DFT results

BaIrSn (C2/m) | DFT-r2SCAN (remark: metallic, and in good metals electrons carry most of the heat) | B/G 1.82 | longitudinal sound velocity v_L 2.83 km/s | transverse elastic wave velocity v_t 1.59 km/s | Debye-averaged speed of sound 1.77 km/s | Debye temperature 172 K | amorphous limit of the lattice thermal conductivity 0.36 W m⁻¹ K⁻¹
AlIr₂Mg₃Y₃ (P6̄2m, hexagonal) | DFT-r2SCAN | plasma energy 3.59 eV | root-mean-square Fermi velocity 4.54 ×10⁵ m/s | interconnect figure of merit ρλ 19.0 ×10⁻¹⁶ Ω m² | plasma frequency along the direction where it is lowest 2.72 eV | highest plasma frequency ω_p in any direction 4.89 eV | ρ_0λ along the best axis 10.4 ×10⁻¹⁶ Ω m²
ordered Hf₀.₇₅Zr₀.₂₅Bi (Pmmn, orthorhombic) | r²SCAN+rVV10 | 6p-projected electron count per Bi site in the occupied bands 3.4 | mean energy of the filled bismuth 6p states measured from the Fermi level -2.54 eV
PaC₂ (I4/mmm, tetragonal) | DFT-r2SCAN | L* 69 | CIE 1976 a* coordinate 1 | b* 9 | chroma C* 10